Hf₂BiNaO₆ (Imm2), -1% uniaxial strain parallel to [001] by HSE06 => lowest optical phonon frequency at Γ (imaginary shown as negative) 32.50 cm^-1
Sr2IrRuFe2Sn4 (C222) by r²SCAN (remark: doubtful) => lowest optical phonon frequency at Γ (imaginary shown as negative) -65.55 cm^-1
Al₅Ni (C2/m) by HSE06 => lowest optical phonon frequency at Γ (imaginary shown as negative) 83.25 cm^-1
Fe₃Ge (Pm3̄m) by LDA => lowest optical phonon frequency at Γ (imaginary shown as negative) 163.5 cm^-1